Calculated properties

## yttrium zirconium oxide Y₂Zr₄O₁₁ (space group Cm, #8)
DFT (r2SCAN) results
bulk modulus: 208 GPa

## potassium silver bismuth telluride K₄AgBiTe (space group R3m, #160)
r2SCAN+rVV10 results
bulk modulus: 15 GPa